Computed values

* P_Ta substitutional defect in amorphous TaB2, site-averaged: r²SCAN (remark: not checked against measurements; a learned potential made the glass; some hops differ from the host atom's; only 2 sites gave a value; sites were chosen for an easy hop of the host's atom) ΔEa vs Ta self-diffusion, vacancy hop (barrier difference − binding) -1.94 eV